Calculated properties

We ran PBEsol on r²SCAN+rVV10 geometries on a shorted capacitor of wurtzite Zn0.67Mg0.33O (0001) between Pt(111) electrodes (8 cation planes thick, ordered alloy with zigzag chains of the rarer cation, fcc Pt strained to fit the film, abrupt single-domain model) (remark: not checked against measurements; a band edge may be pinned at the Fermi level) and found that its out-of-plane electric field in the film (negative if it opposes the polarization) is 3.1 MV/cm.
We ran ωB97X-D3(BJ) on the product complex of the gas-phase ligand exchange NbF5 + Al(N(CH3)2)3 → Nb(N(CH3)2)F4 + Al(N(CH3)2)2F (singlet) and found that its Al-F distance (bond that the reaction forms) is 1.68 Å and its Al-F Mayer bond order (bond that the reaction forms) is 1.10.
We ran transition-state theory on r²SCAN+rVV10 on HfCl4 adsorbed on a full inhibitor layer of acetic acid (bound by AcOH + OH* → C2H3O2* + H2O; 0.7 per nm²) on methylated amorphous SiO2 as a model for SiOCH, with 2.8 Si–CH3 nm⁻² and 1.4 OH nm⁻² (1.45 nm² cell, gas at 10 Pa) (remark: not checked against measurements; one patch of a glass that a learned potential made; the slab may have a lower form; with estimated vibrations) and found that its log10 of the equilibrium fractional coverage by the intact molecule, ignoring reactions (250 °C) is -3.5.
We ran PBE0-D3(BJ)//ωB97X-D3(BJ) on cleavage of the B(NH2)2–Cl bond in gas-phase BCl(NH2)2 (remark: not checked against measurements) and found that its bond dissociation energy at 0 K is 5.22 eV.
When tetrakis(dimethylamido)hafnium adsorbed on a full inhibitor layer of methanesulfonic acid (bound by MeSO3H → CH3SO3* + ½ H2; 5.4 per nm²), less one molecule per cell, on bare Cu(111) surface (1.48 nm² cell) is calculated with transition-state theory on optB88-vdW//r²SCAN+rVV10 (remark: not checked against measurements; the inhibitors move aside, over an unknown barrier; the reference layer relaxed to a lower form; with estimated vibrations), the Arrhenius activation energy of molecular desorption (250 °C) is 1.45 eV, the log10 of the rate constant of molecular desorption in s⁻¹ (150 °C) is 5.0, the log10 of the rate constant of molecular desorption in s⁻¹ (250 °C) is 8.3 and the log10 of the rate constant of molecular desorption in s⁻¹ (350 °C) is 10.5.
When substitutional W on the Zr site in ZrHfO4 (Cmmm) (with the pure elements as reservoirs) is calculated with HSE06 hybrid DFT (remark: a hybrid suits this metal reservoir poorly; not checked against measurements), the formation energy with Fermi level in mid gap is 4.61 eV, the most stable charge with Fermi level in mid gap is 2 e, the formation energy with Fermi level at valence band top (charge +2) is -0.71 eV, the formation energy with Fermi level at valence band top (charge +1) is 2.31 eV, the formation energy with Fermi level at valence band top (charge 0) is 5.94 eV and the formation energy with Fermi level at valence band top (charge -1) is 10.10 eV.
When electron-impact cracking of TaHF3 gas to TaF3⁺ + H + 2e⁻ is calculated with PBE0-D3(BJ)//ωB97X-D3(BJ) (remark: not checked against measurements), the thermochemical threshold energy at 0 K is 10.73 eV.
When the TiN/o-Hf0.5Zr0.5O2/TiN stack in short circuit ((001)-oriented Pca2_1 film, Ti-terminated (111) electrodes) (8 cation planes thick, ordered alloy, rock-salt TiN strained to fit the film, abrupt single-domain model, polarization counted from cubic fluorite, with 1/2 F added for each outermost cation at its top interface, polarized toward the top interface) is calculated with PBEsol with a finer k-mesh on r²SCAN+rVV10 geometries (remark: not checked against measurements; the reference film became distorted at an interface; includes any change in the interface's reconstruction), the energy change from the stoichiometric interface (relative to F2 at 0 K, uncorrected) is -4.57 eV per F added.
When the gas-phase reaction IrO3 → IrO2 + O is calculated with r²SCAN+rVV10//PBE0-D3(BJ) (remark: not checked against measurements), the reaction enthalpy at 298 K is 482.8 kJ/mol.
We ran rev-vdW-DF2 on NH2NH/Ir(111) and found that its shortest bond from adsorbate N to surface Ir is 2.10 Å, its N-H bond length within the adsorbate is 1.03 Å and its N-N bond length within the adsorbate is 1.45 Å.
We ran B2GP-PLYP-D3(BJ)//ωB97X-D3(BJ) on gaseous Ta(NtBu)F (name: (tert-butylimido)fluorotantalum) (remark: not checked against measurements) and found that its vertical ionization energy is 7.11 eV, its adiabatic ionization energy is 6.95 eV, its adiabatic electron affinity is 1.30 eV and its anion vertical detachment energy is 1.74 eV.
We ran r²SCAN with semicore states on a Zn atom (bonded to 4 O at 1.92 to 2.04 Å) in low-density amorphous InGaZnO4 (5.53 g/cm³) (defect-free, quenched sample 7) (remark: such values missed their lab check; a learned potential made the glass) and found that its quadrupole coupling C_Q of ⁶⁷Zn is -9.3 MHz.
We ran rev-vdW-DF2//r²SCAN+rVV10 on the reaction [C2H5S]* + HfCl4 → Cl* + [C2H5S]HfCl3 at a full inhibitor layer of ethanethiol (bound by EtSH → C2H5S* + ½ H2; 6.3 per nm²) on bare Ru(0001) surface (1.57 nm² cell) (remark: not checked against measurements; from a constrained structure, not a true saddle) and found that its transition-state energy (relative to the separated reactants) is 1.55 eV and its activation barrier (from the adsorbed state) is 1.83 eV.
When the reaction Si-Si + HF → Si-F + H-Si of one molecule with one Si-Si bond in a-SiOₓ (x = 1.75, Si40O70 model) (at one 2.32 Å bond picked as typical, with the attacked Si bonded to 3 O and 1 Si, and the leaving Si to 3 O and 1 Si at angles of 104°, 114° and 115° to the bond) is calculated with rev-vdW-DF2 on r²SCAN+rVV10 geometries (remark: not checked against measurements; the glass is a bond-switching model), the energy of the molecule beside the bond before it reacts (relative to the free gas and the empty glass) is -0.45 eV.
We ran optB88-vdW//r²SCAN+rVV10 on an inhibitor layer of acetylacetone (enol) (bound by Hacac + OH* → C5H7O2* + H2O) on amorphous Al2O3 with 7.2 OH/nm² (1.11 nm² cell) (remark: r2SCAN+rVV10 missed its lab check on layers' densities and losses; one patch of a glass that a learned potential made; the slab has a lower form) and found that its saturation coverage (until sites run out or further molecules gain over 0.8 eV less than the first) is 3.6 molecules per nm².
When substitutional Sr on the W site in 2H-WSe2 is calculated with DD-RSH-CAM (remark: a further charge may be stable), the highest stable charge is 0.00 e.